Calculated properties

[DFT (r2SCAN)] Bi(SO4)F (C2/m): ε_inf = 3.17, vibrational part of the static dielectric constant = 12.2, index of refraction = 1.78, optical birefringence = 0.055, reflectance R (hν < Eg) = 0.079, electronic contribution to the polarizability = 10.3 Å³ per formula unit
[DFT (r2SCAN)] WMoO6 (R3m) (remark: has imaginary modes): ε_inf = 5.17, index of refraction = 2.27, optical birefringence = 0.213, reflectance R (hν < Eg) = 0.151, electronic contribution to the polarizability = 15.6 Å³ per formula unit, highest LO frequency of the IR-active modes = 1062 cm⁻¹
[hybrid DFT (HSE06)] BaB₂Se₄ (Cccm, orthorhombic): ε_inf = 5.08, index of refraction = 2.25, optical birefringence = 0.197, reflectance R (hν < Eg) = 0.148, electronic contribution to the polarizability = 23.4 Å³ per formula unit
[DFT (r2SCAN)] Sr2Bi2O5 (Pnma): ε_inf = 4.13, vibrational part of the static dielectric constant = 5.26, index of refraction = 2.03, optical birefringence = 0.166, reflectance R (hν < Eg) = 0.116, electronic contribution to the polarizability = 20.8 Å³ per formula unit